First-principles data

interstitial H atom close to the interface of a-Al$_{2}$O$_{3}$ with bixbyite-type In$_{2}$O$_{3}$(001), 2.3 Å on the In$_{2}$O$_{3}$ (bixbyite) side of interface 1, bonded to 1 oxygen at charge +1 but to 2 indium at charge -1 | HISS (remark: one site in one model; one charge is only metastable; its depth differs with its charge; the same calculation in HSE06 missed its lab check) | (+1/-1) charge-transition level measured from the valence-band top of bixbyite In$_{2}$O$_{3}$: 4.12 eV
a-InGaZnO$_{4}$ (low density, 5.24 g/cc), O atom (of a hydroxyl; neighbours Ga at 1.94 Å (which has 4 O), Zn at 2.11 Å (4 O), In at 2.24 Å (6 O); H at 0.974 Å; 0.97 Å from the defect) at interstitial H (charge +1; as a hydroxyl; nearest metals Ga at 2.3 Å, Zn at 2.6 Å, In at 2.6 Å, Zn at 3.1 Å and Zn at 3.4 Å), spectrum broadened by 1 eV, photon energies calibrated using the experimental ZnO peak | r²SCAN with half a core hole (remark: not checked against measurements; a learned potential made the glass) | absolute height of the 1st of 2 peaks in the oxygen K-edge absorption spectrum: 1.50 Mb | O K-edge XAS peak cross-section (peak 2 of 2): 0.96 Mb
cleavage of the Si–O bond in the Ga silicate model cluster SiF$_{3}$-OGa(OH)$_{2}$(H$_{2}$O) by aqueous OH⁻, 3 additional explicit water molecules, 1 M etchant, associative mechanism | ωB97M-V/SMD//B3LYP-D4 (remark: this method missed its lab check; includes the metal's uptake of water; the metal may hold too few waters; forms with a further bridge, which can be much lower, were left out) | Gibbs free energy of the reactant complex relative to the separated reactants at 25 °C: -67.4 kJ/mol | Gibbs free energy change at 25 °C from the separated reactants to transition state 1 (Si-O bond-forming step): -53.6 kJ/mol | free energy of intermediate 1 (adduct) at 25 °C with respect to the separated reactants: -56.9 kJ/mol | Gibbs free energy of the second transition state (H transfer) relative to the separated reactants at 25 °C: -53.4 kJ/mol | relative Gibbs energy of the adduct INT2 (25 °C, separated reactants as zero): -72.1 kJ/mol | ΔG(TS3, H transfer) vs. separated reactants at 25 °C: -66.4 kJ/mol
hydroxylated α-Al$_{2}$O$_{3}$(0001) with 15.3 bridging OH/nm², reaction O-H* + O-TaCl4* → (O)2TaCl3* + HCl (later ligand exchange; following O-H* + TaCl5 → O-TaCl4* + HCl; the grafted Ta is bonded to one O and two OH of the surface), periodic surface cell, 1.37 nm² | transition-state theory on ωB97M-V//r²SCAN+rVV10 (remark: r2SCAN+rVV10 missed its lab check on barriers; a higher saddle may lie on the way; the products lie above the transition state) | log10 of the rate constant in s⁻¹ at 100 °C: 4.2 | log10 of the rate constant in s⁻¹ at 200 °C: 6.0 | log10 of the rate constant in s⁻¹ at 300 °C: 7.2 | log10 of the rate constant in s⁻¹ at 400 °C: 8.1
Rh(100) with adsorbed PH | optB88-vdW//rev-vdW-DF2 (remark: the same calculation in rev-vdW-DF2 missed its lab check) | formation energy ΔE$_{f}$ with respect to gaseous PH$_{3}$ and H$_{2}$: -2.95 eV
Si(100)-2×1 saturated with one NH$_{2}$ and one H per dimer (NH$_{2}$ groups aligned on one side of the row), band of the Si-N stretch of NH2 bonded to Si (4 modes per cell) at the reacting site before the step N-H* + MoO2Cl2 → N-MoO2Cl* + HCl, supercell cross-section 1.2 nm² | r²SCAN+rVV10 | harmonic vibrational frequency (intensity-weighted average): 818 1/cm | harmonic frequency of the deuterated isotopologue (D replacing H): 777 1/cm
amorphous In-Zn oxide (In:Zn = 1:5), O atom (bonded to 1 In and 3 Zn; 2.91 Å from the defect) at interstitial H (charge +1; as a hydroxyl; nearest metals Zn at 2.4 Å, Zn at 2.5 Å, Zn at 2.5 Å, Zn at 2.6 Å and In at 2.7 Å) | DFT-r2SCAN (remark: not checked against measurements; a learned potential made the glass; without the cell's charged background, about 0.2 eV higher per unit of positive charge; with the core hole its sign may differ) | initial-state oxygen 1s core-electron binding energy minus its mean value in the film without defects: -0.30 eV | initial-state chemical shift of the O 1s XPS binding energy from the same atom's defect-free value: 0.09 eV
Si$_{2}$Zr [Cmcm], migration of the He interstitial, along [010], the slowest diffusion direction | r²SCAN + harmonic transition-state theory (remark: not checked against measurements; most of the impurity would be trapped at vacancies, so a measured diffusivity would be lower; reaching this path from the most stable site may cost more) | log₁₀[D(100 °C)/(m² s⁻¹)]: -31.0 | log₁₀[D(400 °C)/(m² s⁻¹)]: -19.6 | log₁₀[D(800 °C)/(m² s⁻¹)]: -14.3 | Arrhenius activation energy E$_{a}$ of diffusion at 400 °C: 1.89 eV | log₁₀[D₀/(m² s⁻¹)] at 400 °C: -5.4
a-InGaZnO (In:Ga:Zn = 1:3:6), In atom (bonded to 6 O; 3.86 Å from the defect) at an O vacancy (charge 0; the missing O was bonded to 1 Ga and 3 Zn; nearest metals Zn at 1.7 Å, Zn at 1.7 Å, Zn at 1.9 Å, Ga at 2.1 Å and Ga at 3.3 Å) | HSE06 on r²SCAN geometries (remark: such values missed their lab check, which had only other elements; a learned potential made the glass) | C_Q(¹¹⁵In): 184 MHz
C diffusion along the coincidence interface of Mo(110) with Ti-terminated TiN(111), matched at 14:13 surface cells, rotated by 0.8°, TiN strained by 0.2% and -2.7% | DFT-r2SCAN (remark: this method missed its lab check; an idealized interface) | E$_{m}$(C_i) along [$\bar{1}$11]: 2.40 eV | E$_{m}$(C_i) along [1$\bar{1}$2]: 2.40 eV
a-InGaZnO (In:Ga:Zn = 2:1:1), O atom (neighbours In at 2.07 Å (which has 5 O), In at 2.23 Å (6 O), In at 2.27 Å (6 O), In at 2.39 Å (5 O); 2.26 Å from the defect) at an O vacancy (charge +2; the missing O was bonded to 3 In and 1 Ga; nearest metals In at 2.2 Å, In at 2.3 Å, Ga at 2.4 Å, In at 2.5 Å and In at 3.3 Å) | DFT-r2SCAN (remark: not checked against measurements; a learned potential made the glass; without the cell's charged background, about 0.2 eV higher per unit of positive charge; with the core hole its sign may differ) | initial-state oxygen 1s core-electron binding energy minus its mean value in the film without defects: 0.49 eV | initial-state chemical shift of the O 1s XPS binding energy from the same atom's defect-free value: 0.75 eV
the aqueous equilibrium [Ga(C5H7O2)(H2O)4]²⁺ + C5H7O2⁻ ⇌ [Ga(C5H7O2)2(H2O)2]⁺ + 2 H2O, ligand, in any protonation state: acetylacetonate | PBE0-D3(BJ)/SMD//B3LYP-D4 with no outer waters (remark: the same calculation in ωB97M-V/SMD missed its lab check; the method's mean absolute error on like measurements is 10.0 log units) | base-10 logarithm of the binding constant K at 25 °C: 20.3
monoclinic HfO$_{2}$, oxygen monovacancy (V_O), 3-fold O site, q = +2 | HSE06 (partly with r²SCAN force constants) + T-matrix (remark: not checked against measurements; the defect's scattering is probably a little low; a charged defect's resonance can depend on the cell's size; the host's anharmonic force constants fit less well than usual; a lower structure may have been missed; this charge state may not be the stable one) | lowest-lying phonon scattering resonance frequency, phase-shift derived, sharp or broad: 3.1 THz
MoO$_{2}$Cl$_{2}$ on fluorine-treated anatase TiO$_{2}$(001), terminal F density 4.7 nm⁻², adsorbed as the whole molecule, 0.78 per square nanometre | ωB97M-V//r²SCAN+rVV10 (remark: not checked against measurements; the real surface's reconstruction is left out) | binding energy to the surface (negative if bound): -1.36 eV
ordered Mg$_{0.125}$Zn$_{0.875}$Se [F$\bar{4}$3m], Pt-for-Zn substitution (Pt$_{Zn}$), atomically ordered alloy, substitution at the 4b Wyckoff site, 4 neighbouring Se atoms, average site–Se distance 2.47 Å | DFT-HSE06 | full width at half maximum of the emission band at 300 K for hole capture at charge -1: 0.26 eV
dissociation of adsorbed ScCl$_{3}$ into adsorbed ScCl$_{2}$ and Cl on CH$_{3}$-precovered Al/Sc-terminated Al$_{3}$Sc(111) (8.6 CH$_{3}$/nm²), cell cross-section 1.16 nm^2 | harmonic transition-state theory on RPBE//rev-vdW-DF2 (remark: any barrier to entering the layer is left out; only an estimate, as no saddle converged; may be too fast, as any rise to the separated fragments isn't counted) | common logarithm of the reaction probability per surface collision from the gas phase at 300 °C, layer blocking not included: -20.3